First-principles data

SrAs3 (space group C2/m, #12) by DFT-PBEsol -> wavenumber of the lowest-lying optical phonon at the Brillouin zone centre (negative if imaginary) 49.15 cm^-1
Ti2Y2SiGe (space group Imma, #74) by vdW-DF-cx (remark: doubtful: it includes the strain energy of another functional's geometry) -> enthalpy of formation -0.74 eV per atom